Calculated properties

C4H7BrINSe2 [Cc, monoclinic]; DFT-HSE06; formation enthalpy: -0.11 eV per atom
Ta2Nb4As3N3 [Cm, monoclinic]; SOGGA (remark: doubtful: it includes the strain energy of another functional's geometry); formation enthalpy: -0.72 eV per atom